Computed values

When the initial uptake of (cyclopentadienyl)tris(dimethylamido)hafnium after the inhibitor benzenethiol (100 Pa; a layer with a one-molecule gap in each cell wherever it stays) on bare W(110) versus amorphous SiO2 with 4.1 OH per nm² (precursor at 10 Pa) is calculated with transition-state theory on rev-vdW-DF2//r2SCAN+rVV10 (no better than guessing on published processes) (remark: this method missed its lab check on sticking probabilities; first steps on ideal surfaces, not a film's selectivity; one patch of a glass that a learned potential made; the slab has a lower form; this approach missed its lab check on selectivity; uptake on W(110) may be too high), the log10 of the uptake rate on W(110) over that on SiO2 (150 °C) is -0.6, the log10 of the uptake rate on W(110) over that on SiO2 (250 °C) is -2.5 and the log10 of the uptake rate on W(110) over that on SiO2 (350 °C) is -3.8.